DFT results

Compound  Symmetry  Case  Functional  Result
Y2PSe  P4/mmm  -  r2SCAN+rVV10  plasma frequency along the a axis 4.94 eV; plasma energy along the b direction 4.94 eV; ωp,c 5.14 eV; maximum directional plasma frequency ωp,max 5.14 eV
ordered FeSe1.5S0.5  P21  -  r2SCAN+rVV10  shear modulus of elasticity 118 GPa; modulus of elasticity 274 GPa
InSi2P  Pmn21  (110)-oriented surface  r2SCAN+rVV10  valence band maximum below the vacuum level 5.18 eV
CrB-type CoY  -  -  r2SCAN meta-GGA  shear modulus of elasticity 31 GPa; modulus of elasticity 80 GPa
In3AsSe6  P-1  -  strained cells' levels (r2SCAN, without spin-orbit coupling)  valence-band deformation potential 1.5 eV
Ta2CAs2  R-3m  -  rev-vdW-DF2  total magnetic moment per atom 0.00 μ_B/atom
ordered Ba0.5Ca0.5Hg2  P6/mmm  (10-13)-oriented surface  r2SCAN meta-GGA  work function Φ 2.92 eV
PtGeO4  P2/m  -  r2SCAN meta-GGA  atomic volume 10.1 A^3/atom
MgHf2N3  C2/m  -  phonons alone in PBEsol, at 300 K  electron mean free path at room temperature 7.0 nm
AlCdAgTeSe2  C2221  -  r2SCAN meta-GGA  shear modulus of elasticity 16 GPa; modulus of elasticity 45 GPa
ZnK2SiTe4  I-42m  -  r2SCAN meta-GGA  total magnetic moment per atom 0.00 μ_B/atom
GaInAuAgTe4  I-4  -  HSE06+D3  calculated bandgap energy 0.82 eV